Calculated properties

When the removal of one surface atom as AgO(g) on Ag(111) surface carrying 6.9 adsorbed oxygen atoms per nm², with no termination before adsorption (0.86 nm^2 surface supercell) is calculated with r2SCAN+rVV10 (remark: not checked against measurements; a rebuilt layer, which a real surface needn't reach; an upper bound), the energy of removal at the most favourable site found, using surface ligands where any are needed is 4.57 eV.
We ran r2SCAN+rVV10 on the removal of one surface atom as Ni(g) on S-adsorbed NiSi(010) (7.1 atoms/nm² on the bare surface, Pnma setting with b shortest) (1.13 nm^2 surface supercell) (remark: not checked against measurements; a rebuilt layer, which a real surface needn't reach; an upper bound; the starting surface has a lower form) and found that its energy of removal at the most favourable site found, using surface ligands where any are needed is 6.07 eV.
When the removal of one surface atom as SiCl4(g) on Si(111) surface with every top-layer Si capped by one OH, after 7.8 OH per nm² are exchanged for Cl (1.15 nm^2 surface supercell) is calculated with rev-vdW-DF2//r2SCAN+rVV10 (remark: not checked against measurements; an upper bound; its electronic state is in doubt), the energy of removal at the most favourable site found, using surface ligands where any are needed is 6.02 eV.
We ran rev-vdW-DF2//r2SCAN+rVV10 on the removal of one surface atom as TaCl3(g) on Ta(110) surface carrying 4.3 adsorbed chlorine atoms per nm², with no termination before adsorption (0.92 nm^2 surface supercell) (remark: not checked against measurements; an upper bound) and found that its energy of removal at the most favourable site found, using surface ligands where any are needed is 9.12 eV.
We ran HSE06//r2SCAN+rVV10 on the removal of one surface atom as CBr4(g) on (11-20) face of 4H-SiC, initially bare, after uptake of 7.5 Br per square nanometre (1.07 nm^2 surface supercell) (remark: not checked against measurements; an upper bound) and found that its energy of removal at the most favourable site found, using surface ligands where any are needed is 7.01 eV.
We ran rev-vdW-DF2//r2SCAN+rVV10 on the removal of one surface atom as GeF(g) on Ge(100)-(2×1), with one OH and one H on each dimer, and every OH on the same side of the row, after replacing 3.1 OH per nm² by F (1.28 nm² cell) (remark: not checked against measurements; an upper bound) and found that its energy of removal at the most favourable site found, using surface ligands where any are needed is 4.19 eV.
When the removal of one surface atom as H2O(g) on hydroxylated α-Al2O3(1-102), with 4.1 terminal OH and 4.1 bridging OH per nm², after adsorbing 1.6 HCl per nm² (1.22 nm^2 surface supercell) is calculated with rev-vdW-DF2//r2SCAN+rVV10 (remark: not checked against measurements; an upper bound; the starting surface has a lower form), the energy of removal at the most favourable site found, using surface ligands where any are needed is 1.73 eV.
When the removal of one surface atom as HfBr4(g) on initially bare amorphous HfO2 surface at an adsorbed HBr coverage of 5.0 nm⁻² (1.20 nm^2 surface supercell) is calculated with RPBE//r2SCAN+rVV10 (remark: not checked against measurements; a rebuilt layer, which a real surface needn't reach; an upper bound; one patch of a glass that a learned potential made), the energy of removal at the most favourable site found, using surface ligands where any are needed is 1.27 eV.